DFT results

| crystal | space group | case | method | result | experimental value |
|---|---|---|---|---|---|
| NaGaH4 | Cmcm | - | r2SCAN | calculated density 2.06 g cm⁻³; energy relative to competing phases -32 meV per atom; atomisation energy per atom 2.37 eV atom⁻¹ | - |
| tetragonal CuRb3C4 | I-4m2, #119 | - | r2SCAN | calculated density 2.88 g cm⁻³; energy relative to competing phases 257 meV per atom; atomisation energy per atom 4.35 eV atom⁻¹ | - |
| BaNiP2 | Pmma | - | r2SCAN | calculated density 4.47 g cm⁻³; energy relative to competing phases 62 meV per atom; atomisation energy per atom 4.24 eV atom⁻¹ | - |
| D022 AlNi3 | - | - | r2SCAN | calculated density 7.65 g cm⁻³; energy relative to competing phases 52 meV per atom; atomisation energy per atom 4.76 eV atom⁻¹; DOS at the Fermi level 1.25 per eV per atom | AlNi3 (L1_2, Pm-3m): cohesive energy 4.62 eV per atom; AlNi3 (Pm-3m): density 7.5 g/cm³ |
| cubic RuFeBa2O6 | Fm-3m, #225 | - | r²SCAN+U | calculated density 6.78 g cm⁻³ | - |
| Mn12F23 | Pmm2 | - | r²SCAN+U+rVV10 | calculated density 3.93 g cm⁻³; energy relative to competing phases 48 meV per atom | - |
| Cs2PtI2Cl4 | I4/mmm | - | PBE | calculated density 4.28 g cm⁻³; energy relative to competing phases 12 meV per atom; atomisation energy per atom 2.85 eV atom⁻¹ | - |
| (SeCl3)(SO3Cl) | P-3 | - | r2SCAN | calculated density 2.33 g cm⁻³; energy relative to competing phases 39 meV per atom; atomisation energy per atom 2.84 eV atom⁻¹ | - |
| rhombohedral CrTlO2 | R-3m, #166 | - | r²SCAN+rVV10 | calculated density 9.25 g cm⁻³; atomisation energy per atom 4.67 eV atom⁻¹; DOS at the Fermi level 0.312 per eV per atom | - |
| hexagonal WTe | P63/m, #176 | - | r²SCAN+rVV10 | calculated density 9.48 g cm⁻³; energy relative to competing phases 55 meV per atom; atomisation energy per atom 5.48 eV atom⁻¹; DOS at the Fermi level 0.55 per eV per atom | - |
| monoclinic Sn2Pt13Ir2Hf3 | P2/m, #10 | - | PBE | calculated density 18.65 g cm⁻³; energy relative to competing phases 27 meV per atom; atomisation energy per atom 6.37 eV atom⁻¹; DOS at the Fermi level 0.47 per eV per atom | - |
| VCl2·H2O | Cmcm | - | r²SCAN+rVV10 | calculated density 2.35 g cm⁻³; energy relative to competing phases 39 meV per atom; atomisation energy per atom 3.91 eV atom⁻¹ | - |
| tetragonal InBi2O4Cl | P4/mmm, #123 | - | r2SCAN | calculated density 8.10 g cm⁻³; energy relative to competing phases 1 meV per atom; atomisation energy per atom 3.97 eV atom⁻¹ | - |
| tetragonal BeLi2SiO4 | I-42m, #121 | - | r2SCAN | calculated density 2.78 g cm⁻³; energy relative to competing phases 83 meV per atom; atomisation energy per atom 5.62 eV atom⁻¹ | BeLi2SiO4 (liberite, Pc): density 2.688 g/cm³ |
| 2H-MnBaO3 | P63/mmc, #194 | - | r2SCAN | calculated density 5.88 g cm⁻³; atomisation energy per atom 5.38 eV atom⁻¹ | MnBaO3 (β, hexagonal, P63/mmc): density 6.07 g/cm³ (pycnometry) |
| monoclinic MgB2F8 | C2/m, #12 | - | r²SCAN+rVV10 | calculated density 2.71 g cm⁻³; energy relative to competing phases -45 meV per atom; atomisation energy per atom 5.27 eV atom⁻¹ | - |
| orthorhombic Zn2NI | Pnma, #62 | - | r2SCAN | calculated density 5.69 g cm⁻³; energy relative to competing phases -57 meV per atom; atomisation energy per atom 2.59 eV atom⁻¹ | - |
| trigonal Co3Sr3O8 | P-3, #147 | - | r2SCAN | calculated density 5.05 g cm⁻³; atomisation energy per atom 5.04 eV atom⁻¹ | - |
| AgF2 | C2/m | no spin | r2SCAN | calculated density 5.36 g cm⁻³; atomisation energy per atom 2.83 eV atom⁻¹; DOS at the Fermi level 0.31 per eV per atom | AgF2 (orthorhombic, Pbca): density 5.942 g/cm³ |
| rhombohedral MoMn2CaBa4O12 | R3m, #160 | - | r²SCAN+U | calculated density 5.70 g cm⁻³; energy relative to competing phases 11 meV per atom | - |
| rhombohedral RhCuF6 | R-3, #148 | - | r2SCAN | calculated density 5.09 g cm⁻³; energy relative to competing phases -58 meV per atom; atomisation energy per atom 3.61 eV atom⁻¹ | - |
| rhombohedral K3BP2 | R-3m, #166 | - | r²SCAN+rVV10 | calculated density 1.87 g cm⁻³; energy relative to competing phases 23 meV per atom; atomisation energy per atom 3.22 eV atom⁻¹ | K3BP2 (monoclinic): density 1.802 g/cm³ (single crystal, X-ray density) |
| Li5BC2 | C2/m | - | r2SCAN | calculated density 1.30 g cm⁻³; atomisation energy per atom 3.75 eV atom⁻¹ | - |
| orthorhombic CoCr2B2 | Immm, #71 | NM calculation | r2SCAN | calculated density 7.13 g cm⁻³; atomisation energy per atom 5.07 eV atom⁻¹; DOS at the Fermi level 0.66 per eV per atom | - |
| hexagonal Mg3Ca2N4 | P63/mmc, #194 | - | r2SCAN | calculated density 3.04 g cm⁻³; energy relative to competing phases 107 meV per atom; atomisation energy per atom 3.98 eV atom⁻¹ | - |
| K2AgVSe4 | Fddd | - | PBE | calculated density 3.74 g cm⁻³; energy relative to competing phases 26 meV per atom; atomisation energy per atom 3.36 eV atom⁻¹ | - |
| MgAlCrO4 | P4122 | - | r²SCAN+U | calculated density 4.08 g cm⁻³; energy relative to competing phases 28 meV per atom | - |
| KMnAs | P4/nmm | - | r2SCAN | calculated density 3.77 g cm⁻³; energy relative to competing phases -154 meV per atom; atomisation energy per atom 3.01 eV atom⁻¹ | - |
| Cr2F5 | Imma | - | PBE | calculated density 2.84 g cm⁻³; energy relative to competing phases 64 meV per atom; atomisation energy per atom 4.46 eV atom⁻¹ | - |
| tetragonal ScNaF4 | I41/a, #88 | - | r2SCAN | calculated density 3.40 g cm⁻³; atomisation energy per atom 5.24 eV atom⁻¹ | - |
| monoclinic AuBaLiC4 | C2, #5 | - | r2SCAN | calculated density 4.83 g cm⁻³; energy relative to competing phases 453 meV per atom; atomisation energy per atom 5.20 eV atom⁻¹ | - |
| hexagonal NiSr2Si3 | P6/mmm, #191 | - | r2SCAN | calculated density 3.97 g cm⁻³; atomisation energy per atom 4.27 eV atom⁻¹; DOS at the Fermi level 0.37 per eV per atom | - |